Q: What does HISS give for the Co-Ni-Cu compound Co₅Ni₃Cu₂ (space group Amm2, no. 38)?
A: The magnetic moment is 1.20 μB/atom.

Q: What does AM05 give for the Sc-Hf-Mn compound Sc₅HfMn₄ (space group P4/mmm, no. 123)?
A: The magnetic moment is 1.18 μB/atom.

Q: What does LDA give for the Ir-Ni compound IrNi₅ (space group P6̄2m, no. 189) (+1.5% biaxial strain in the (0001) plane)?
A: The magnetic moment is 0.60 μB/atom.

Task: estimate the optB86b-vdW result for the Ni-Fe compound Ni₃Fe (space group I4/mmm, no. 139) (on the lattice of Ni3Al).
Answer: magnetic moment 1.13 μB/atom
As measured, unstrained Fe0.25Ni0.75 (Pm-3m) has a saturation moment per atom of 1.22 μB (single crystal, 300 K, atomically ordered, volume magnetization).

Task: estimate the AM05 result for ordered MnAu₅Al₀.₅In₀.₅ (space group I4/mmm, no. 139) (spins ferromagnetic).
Answer: magnetic moment 0.61 μB/atom

Q: What does HSE give for the Ti-Co compound TiCo (space group Pm3̄m, no. 221) (remark: doubtful)?
A: The magnetic moment is 0.45 μB/atom.

Q: What does LDA give for the Co-Pd compound CoPd₄ (space group I4/mmm, no. 139) (spins up-up-down)?
A: The magnetic moment is 0.22 μB/atom.

Q: What does r²SCAN give for FeCoNi3 (space group R3m) (at 8 GPa)?
A: The magnetic moment is 1.34 μB/atom.

Task: estimate the SCAN+rVV10 result for the manganese oxide Mn₂O₃ (space group R3̄, no. 148) (-3% biaxial strain in the (0001) plane, other dimensions held).
Answer: magnetic moment 1.60 μB/atom

Task: estimate the r²SCAN result for inverse Heusler Mn₂CoAl (space group F4̄3m, no. 216) (+1.8% shear strain between [110] and [001]).
Answer: magnetic moment 2.00 μB/atom
Experiment gives unstrained Mn2CoAl (inverse Heusler, F-43m) a saturation moment per atom of 0.487 μB (arc-melted).

Q: What does r²SCAN give for C₁₄H₂₀CuF₁₂N₂O₂ (space group P2/c, no. 13) (at 1.5 GPa)?
A: The magnetic moment is 0.02 μB/atom.

Task: estimate the r²SCAN result for the nickel niobium germanide NiNbGe₂ (space group P4/nmm, no. 129) (spins alternating (100) planes).
Answer: magnetic moment 0.00 μB/atom